Simulation summary

| Crystal | Symmetry | Functional | Energy relative to the C2/c structure [meV/atom] |
|---|---|---|---|
| KAlTe2 | Immm | PBEsol | 49.89 |